DFT results

Mg₂HfCo₄B₄ (I4/mmm); r2SCAN; formation energy -0.35 eV/atom